Calculated properties

| crystal | case | method | remark | result |
|---|---|---|---|---|
| an O vacancy with added H near the interface of monoclinic HfO2(001) on amorphous SiO2 | 6.2 Å into the amorphous SiO2 from interface 1 | DFT-HSE06 | one site in one model; this method missed its lab check | a_iso (29Si, atom with the most spin, q = 0) -1207.2 MHz |
| Si on C's site near the interface of nitrided SiO2 on the polar faces of 4H-SiC | 3.1 Å into the 4H-SiC from interface 2, the C face, (000-1), of 4H-SiC against nitrided SiO2, at a site bonded to 4 Si | DFT-HSE06 | one site in one model; this method missed its lab check | a_iso (29Si, atom with the most spin, q = +3) -118.0 MHz |
| interstitial O near the interface of SiO2 on Si(001) (model 3) | 0.1 Å into the Si from interface 1, bonded to 2 Si at charge 0, bonded to 2 Si at charge -2 | DFT-HSE06 | one site in one model; its rebonding leaves an atom further out short of a bond; this method missed its lab check | a_iso (29Si, atom with the most spin, q = -1) -318.1 MHz |